Simulation summary

Within HSE06@PBE, monoclinic Al3As2Sb (Cm, No. 8) (+2% biaxial strain in the (001) plane) is found to have a computed minimum direct band gap of 1.820 eV.
Within PET-OMat-S (machine-learned potential), a sheet of CrTe2 (-1.6% uniaxial strain along a shortest lattice vector) is found to have an energy difference ΔE with respect to the unstrained lattice of 0.767 meV atom⁻¹ and a 2D uniaxial stress σ (positive in tension) of -0.355 N/m.
trigonal ordered Ta0.5Nb0.5N (P3m1, No. 156) was studied in WC, where its electronic DOS in a window of about ±0.2 eV centered on the Fermi energy equals 0.252 states/eV per atom and its mean carrier speed at the Fermi energy equals 3.269 10⁵ m/s.
Within optB88-vdW, antifluorite Na2O (+4.5% shear strain between [001] and [110]) is found to have an energy difference ΔE with respect to the unstrained lattice of 3.142 meV atom⁻¹ and a shear stress τ of 1.458 GPa.
Within GGA-PBEsol, tetragonal ZrSiSe4 (P-4m2, No. 115) (at 2 GPa) is found to have an average volume per atom of 21.7 Å3/atom.
Co2HfWO8 (Amm2) was studied in r2SCAN+rVV10 (remark: not the ground state), where its largest atomic spin magnetic moment equals 2.799 Bohr magnetons.
Cd2MnO4 (Fmmm) was studied in GGA-PBEsol, where its average volume per atom equals 11.2 Å3/atom.
Ca3WO6 (R-3) (+2% biaxial strain in the (0001) plane, other dimensions held) was studied in r2SCAN meta-GGA, where its mean nearest-neighbour (NN) spacing equals 2.061 angstrom, its shortest W–neighbor distance in the first coordination shell equals 1.943 angstrom and its maximum distance from W to its first-shell neighbors equals 1.950 angstrom.
Mg3Al2O6 (R3m) (at 12 GPa) was studied in PBE+D3, where its average volume per atom equals 10.0 Å3/atom.
rhombohedral Si7C3 (R3m, No. 160) was studied in BLYP, where its B0 equals 103 GPa.
rhombohedral Sc2GaLaO6 (R3, No. 146) (on the lattice of LaGaAl2O6) was studied in MACE-MPA-0+D3(BJ) (machine-learned potential), where its elastic stiffness c44 equals 86.03 GPa, its polycrystalline Poisson's ratio ν (Hill average) equals 0.364, its polycrystalline P-wave velocity equals 8.121 km/s, its transverse acoustic velocity vT in polycrystalline form equals 3.753 km/s and its Debye temperature from elastic constants equals 575.0 K.
Ti2Ru4IrAl3 (P4mm) (-0.8% biaxial strain in the (001) plane) was studied in SevenNet-0 (machine-learned potential), where its energy difference ΔE with respect to the unstrained lattice equals 1.321 meV atom⁻¹ and its mean biaxial stress (tension positive) equals -1.921 GPa.
orthorhombic TaAlO4 (Cmmm, No. 65) was studied in MACE-MPA-0 (machine-learned potential), where its total energy with respect to the C2/m structure equals 53.34 meV atom⁻¹.
orthorhombic PdSrBaO3 (Imm2, No. 44) was studied in CHGNet 0.3.0 (machine-learned potential) (remark: without LO-TO splitting), where its highest phonon wavenumber at q = 0 (without LO–TO splitting) equals 521 cm-1.
rhombohedral ordered Cd0.5Zn0.5Te (R3m, No. 160) was studied in GGA-PBEsol, where its average volume per atom equals 30.7 Å3/atom.
tetragonal ordered W0.5Mo0.5Se3 (P4/mmm, No. 123) was studied in GGA-PBE, where its E_f equals 0.17 eV per atom.